r2SCAN gives Cu2 Hg1 S1 Si1 Te3 (Cm) a compression modulus of 55 GPa. HSE06 predicts that scandium indium telluride (ScInTe3) (Cmc2_1) has a calculated Eg (direct) of 1.39 eV. HSE06 with spin-orbit coupling where it matters, over all directions predicts that samarium silver oxide (SmAgO2) (R-3m) (remark: without spin-orbit coupling) has an electron effective mass of 0.61 m0. r2SCAN gives the Y-Mg-Ni compound Y11Mg9Ni4 (Cmmm) a compression modulus of 51 GPa. r2SCAN predicts that the (11-23) face of Sc-Ni-Be compound Sc2Ni3Be (R-3m) (treated as non-magnetic) has a work function of 3.75 eV. r2SCAN+rVV10 gives La3 Sb1 Si1 (Cmmm) a G-modulus of 31 GPa and a Young's modulus E of 79 GPa. HSE06 gives nickel manganese oxide (Ni2Mn3O8) (C2/m) a highest zone-centre vibrational wavenumber from HSE06, excluding the LO shift of 737 cm⁻¹, an integrated molar absorption coefficient of the strongest IR line at the HSE06 level of 2719 km/mol per formula unit, a volume-normalised total infrared band strength at the HSE06 level of 89.27 km/mol per Å³, a HSE06 intensity of the strongest IR band as a share of the total IR intensity of 24 % and a wavenumber of the most intense infrared band calculated with HSE06 of 468 cm⁻¹. r2SCAN gives the (210) face of nickel rhodium silicide (Ni3RhSi4) (Pmn2_1) (treated as non-magnetic) a surface energy per unit area of 1.68 J/m2. r2SCAN, for the best-conducting or the mean polarisation predicts that the Nb-Fe-Co compound Nb2FeCo3 (P6_3/mmc) (remark: above a zero of ε1 at 0.89 eV that is too damped to count) has a lowest plasmon energy for the most conductive or the average polarisation of 20.32 eV. r2SCAN predicts that the (101) surface of Li8SrAl4 (I4/mmm) has a surface energy per unit area of 0.72 J/m2. r2SCAN+rVV10 gives hafnium zinc nitride (Hf2ZnN) (P6_3/mmc) a G-modulus of 97 GPa and a Young's modulus E of 241 GPa. HSE06 predicts that erbium disilicate (P2_1/c) (remark: 4f levels left out) has a calculated energy band gap of 6.76 eV.